DFT results

With DFT-PBEsol, we obtain for Sc5Ru4Au(110) surface (P4/mmm) (slab thickness = 6.8 Å) a work function Φ of 4.19 eV.
With hybrid DFT (HSE06), we obtain for Ag2In2Sn(101) surface (P4/mbm) (slab thickness = 6.1 Å) a work function Φ of 4.02 eV.
Calculations on Hf3RuZn2(110) surface (P4/mmm) (slab thickness = 9.1 Å) with hybrid DFT (HSE06) yield a work function Φ of 4.40 eV.
Calculations on Ba2CaRuO6(110) surface (Fm-3m) (slab thickness = 11.7 Å) with DFT (r2SCAN) (remark: not the ground state) yield a work function Φ of 4.32 eV.
With rMS-RPBEl, we obtain for CaPt2AlGe(100) surface (P4/nmm) (slab thickness = 6.1 Å) a work function Φ of 3.82 eV.
Calculations on Hf3PTe3(010) surface (P21/m) (slab thickness = 5.7 Å) with DFT-PBEsol yield a work function Φ of 4.41 eV.
With DFT (r2SCAN), we obtain for the (100) surface of BaSr2CaSb2O (I4mm) (12.3 Å film) a work function Φ of 2.88 eV.
With vdW-DF2, we obtain for CaZn3Ge2(100) surface (C2/m) (slab thickness = 7.2 Å) a work function Φ of 3.45 eV.
With DFT-PBEsol, we obtain for PdNi2(0001) surface (P-3m1) (slab thickness = 12.4 Å) a work function Φ of 5.24 eV.
Calculations on Sc6SbSe5(010) surface (C2/m) (slab thickness = 11.6 Å) with hybrid DFT (HSE06) yield a work function Φ of 2.99 eV.
With HSE12s, we obtain for a (0001)-oriented film of NiCu2Al2 (≈10-Å-thick layer with the outermost Al substituted by In, indices in the ordered crystal's lattice basis) a work function Φ of 3.64 eV.
Calculations on Ba2ZnIn(110) surface (Fm-3m) (slab thickness = 11.6 Å) with hybrid DFT (HSE06) yield a work function Φ of 2.59 eV.
With HISS, we obtain for Ta5Mo(010) surface (Cmmm) (slab thickness = 6.9 Å) a work function Φ of 5.03 eV.
Calculations on a (100)-oriented film of NiAu5 (thickness ≈ 13 Å, indexed as {100} in the underlying tetragonal cell, Cu substituted for the outermost Au) with DFT (r2SCAN) yield a work function Φ of 4.68 eV.
Calculations on Fe(0001) surface (R-3m) (slab thickness = 7.7 Å) with DFT (LDA) (remark: doubtful) yield a work function Φ of 5.53 eV. Measurements on Fe (phase not stated) find a work function of 4.5 eV (value at 0 K).
Calculations on HfIrGe(100) surface (Pnma) (slab thickness = 12.9 Å) with DFT (r2SCAN) yield a work function Φ of 3.22 eV.
Calculations on Pt4Cu5(100) surface (I4/mmm) (slab thickness = 3.9 Å) with DFT-PBEsol yield a work function Φ of 5.00 eV.
With HSEsol, we obtain for Ni2Cu(001) surface (C2/c) (slab thickness = 8.1 Å) (remark: doubtful: the cells may be in different spin or electronic states, so their differences needn't come from the stated change) a work function Φ of 4.38 eV.
Calculations on the (010) surface of ReFeP (Pnma) (5.6 Å film) with DFT (LDA) yield a work function Φ of 4.94 eV.
With DFT-PBEsol, we obtain for TiPd2(001) surface (I4/mmm) (slab thickness = 12.9 Å) a work function Φ of 4.75 eV.
Calculations on PtCuZn3(001) surface (C2/c) (slab thickness = 4.3 Å) with hybrid DFT (HSE06) yield a work function Φ of 4.49 eV.
With DFT-PBEsol, we obtain for TiSnSb(100) surface (Fddd) (slab thickness = 8.2 Å) a work function Φ of 4.19 eV.
Calculations on the (100) surface of MgTiIrPt (I-4m2) (8.3 Å film) with r2SCAN+SOC yield a work function Φ of 4.46 eV.
Calculations on the (11-20) surface of RhCoCu2Al6 (P3m1) (6.1 Å film) with DFT-PBEsol yield a work function Φ of 4.69 eV.
With MS0, we obtain for Ca4Ga2Al(0001) surface (R-3m) (slab thickness = 16.7 Å) a work function Φ of 2.41 eV.
With DFT-PBEsol, we obtain for CoPdNi3(010) surface (Cm) (slab thickness = 5.1 Å) a work function Φ of 4.60 eV.
Calculations on the (001) surface of CaMg3Zn (P21/m) (7.8 Å film) with HSEsol yield a work function Φ of 3.15 eV.
With r2SCAN+SOC, we obtain for the (11-20) surface of InSnSb (P3m1) (10.7 Å film) a work function Φ of 4.18 eV.
Calculations on MgAgSn(110) surface (I4/mmm) (slab thickness = 4.5 Å) with DFT (LDA) yield a work function Φ of 3.99 eV.
Calculations on Mg2Zn2Al(100) surface (P4/mbm) (slab thickness = 13.2 Å) with hybrid DFT (HSE06) yield a work function Φ of 3.72 eV.
Calculations on KPrO2(11-20) surface (R-3m) (slab thickness = 3.6 Å) with PBEsol+SOC yield a work function Φ of 1.63 eV.
With DFT-PBEsol, we obtain for the (001) surface of SrCu2In5 (C2/m) (8.1 Å film) a work function Φ of 4.16 eV.